Simulation summary

triclinic ZrTiSSe₃ (P1, No. 1) by DFT-LDA → density of states within about 0.4 eV of the Fermi level 0.258 states/eV per atom
orthorhombic Nb₁₄WRh (Cmmm, No. 65) by WC → density of states within about 0.4 eV of the Fermi level 1.084 states/eV per atom
trigonal LaAuAs (P3m1, No. 156), neutral Cᵢ, 27-atom cell by MGGAC → density of states within about 0.4 eV of the Fermi level 0.426 states/eV per atom
monoclinic Zr₄InN (P2/m, No. 10) by r²SCAN+rVV10 (remark: doubtful: the average over energy may be far from the value at the Fermi level itself, and can even change the other way) → density of states within about 0.4 eV of the Fermi level 0.669 states/eV per atom
rhombohedral Y₈GaP₃Se₄ (R3̄m, No. 166), neutral V_{P}, 32-atom cell by r²SCAN → density of states within about 0.4 eV of the Fermi level 0.328 states/eV per atom
tetragonal Pd₅Ni₃ (P4/mmm, No. 123), Co_{Ni} (site 2 of 2), 8.33% Co by GGA-PBEsol → density of states within about 0.4 eV of the Fermi level 1.446 states/eV per atom, spin polarisation near the Fermi level -52.55 %, net spin moment of the cell 16.53 μB, largest spin moment on one atom 2.077 μB
tetragonal CaCoMnGe₂ (I4̄m2, No. 119), neutral V_{Co}, 25-atom cell by HSE → density of states within about 0.4 eV of the Fermi level 0.282 states/eV per atom, spin polarisation near the Fermi level 26.75 %, net spin moment of the cell 26.22 μB, largest spin moment on one atom 3.929 μB
orthorhombic Ti₄ZnN₂ (Cmcm, No. 63), neutral V_{Ti} (3-fold site), 42-atom cell by HSE → density of states within about 0.4 eV of the Fermi level 0.345 states/eV per atom
tetragonal TaSi₂C₃ (I4̄m2, No. 119), neutral Hᵢ, 30-atom cell by GGA-PBEsol → density of states within about 0.4 eV of the Fermi level 0.303 states/eV per atom
PtAu3 (P-6m2) by DFT-LDA (remark: doubtful) → density of states within about 0.4 eV of the Fermi level 0.419 states/eV per atom
tetragonal Sc₂AgZn (P4/mmm, No. 123), Ta_{Sc}, 1 in 16 by GGA-PBEsol → density of states within about 0.4 eV of the Fermi level 0.896 states/eV per atom
Pd13Si2 (P-1) by r²SCAN → density of states within about 0.4 eV of the Fermi level 0.771 states/eV per atom
orthorhombic CoNiSi (Pnma, No. 62), Mg_{Co}, 1 in 8 by HSEsol → density of states within about 0.4 eV of the Fermi level 0.383 states/eV per atom
Nb2RuCo3 (R-3m) by r²SCAN → density of states within about 0.4 eV of the Fermi level 1.396 states/eV per atom
orthorhombic TaV₅W₆ (Immm, No. 71) by HSE → density of states within about 0.4 eV of the Fermi level 0.718 states/eV per atom
D019 Ti3In (P63/mmc), Hf substituting for Ti, 1 in 18 by BEEF-vdW → density of states within about 0.4 eV of the Fermi level 1.301 states/eV per atom
tetragonal Ca₂Pt₄Zn₃Sn (P4̄m2, No. 115), neutral V_{Zn} (8-fold site), 30-atom cell by TM → density of states within about 0.4 eV of the Fermi level 0.351 states/eV per atom
tetragonal Sr₂IrCoSi₂ (P4̄m2, No. 115), neutral Arᵢ, 24-atom cell by HSE → density of states within about 0.4 eV of the Fermi level 0.382 states/eV per atom
6H-BaFeO₃ (P6₃/mmc, No. 194), Ca_{Ba} (site 2 of 2), 1 in 6 by N12 → density of states within about 0.4 eV of the Fermi level 0.302 states/eV per atom, spin polarisation near the Fermi level -49.34 %, net spin moment of the cell 19.99 μB, largest spin moment on one atom 3.433 μB
tetragonal Nb₆WZn (I4/mmm, No. 139) by HISS → density of states within about 0.4 eV of the Fermi level 0.812 states/eV per atom
trigonal Ti₃InS₆ (P3̄m1, No. 164), neutral V_{Ti} (site 2 of 2), 30-atom cell by MS-PBEl → density of states within about 0.4 eV of the Fermi level 0.256 states/eV per atom
SrNi2Zn3 (P6/mmm) by HSE → density of states within about 0.4 eV of the Fermi level 0.390 states/eV per atom
monoclinic La₃Pt₂Zn₄ (C2/m, No. 12) by r²SCAN → density of states within about 0.4 eV of the Fermi level 0.698 states/eV per atom
monoclinic Mg₂RhNiSb₂ (C2/c, No. 15), Bi_{Sb}, 1 in 8 by GGA-PBEsol → density of states within about 0.4 eV of the Fermi level 0.566 states/eV per atom